DFT results

A bromine atom occupying a chlorine lattice site in CdC4N2H4Cl2 (space group C2/m) (on 1 of 4 sublattice sites) was studied in r2SCAN+D4 (remark: doubtful: it includes the strain energy of another functional's geometry), where its substitution energy equals 0.29 eV.

An indium atom occupying a cadmium lattice site in CdK2AsH (space group P21/m) (on 1 of 8 sublattice sites) was studied in MACE-MPA-0 (machine-learned potential), where its substitution energy equals 0.26 eV.